MgHgSi₂S₅O [P1]
functional: GGA-PBE
remark: doubtful: it includes the strain energy of another functional's geometry
mixing enthalpy with respect to R3 MgHgSi₂O₆ and R3 MgHgSi₂S₆: 75.81 meV/atom